Calculated properties

## InGaZnO₄ (amorphous, low density, 5.24 g/cm³), O atom (neighbours Ga at 1.86 Å (which has 4 O), In at 2.20 Å (5 O), In at 2.32 Å (5 O), In at 2.43 Å (5 O); 2.75 Å from the defect) at an O vacancy holding one H (charge +1; as H on metal; the missing O was bonded to 1 In, 1 Ga and 1 Zn; nearest metals Zn at 1.8 Å, In at 2.0 Å, Ga at 2.8 Å, Zn at 3.0 Å and Zn at 3.3 Å)
r2SCAN meta-GGA results
remark: not checked against measurements; a learned potential made the glass; the structure isn't a minimum in HSE06; without the cell's charged background, about 0.2 eV higher per unit of positive charge; with the core hole its sign may differ
initial-state oxygen 1s core-electron binding energy minus its mean value in the film without defects: 0.33 eV
O 1s binding energy shift in the initial-state approximation, relative to the same atom without the defect: 0.32 eV

## In-Ga-Zn oxide (amorphous, 3:2:1 metal atomic ratio), O atom (bonded to 1 In, 1 Ga and 1 Zn; 3.28 Å from the defect) at interstitial H (charge -1; as H on metal; nearest metals In at 1.7 Å, In at 2.0 Å, Ga at 2.6 Å, Ga at 2.7 Å and Ga at 3.5 Å)
r2SCAN meta-GGA results
remark: not checked against measurements; a learned potential made the glass; usually not the lowest form at this charge; without the cell's charged background, about 0.2 eV higher per unit of positive charge; with the core hole its sign may differ
initial-state oxygen 1s core-electron binding energy minus its mean value in the film without defects: -0.43 eV
O 1s binding energy shift in the initial-state approximation, relative to the same atom without the defect: 0.23 eV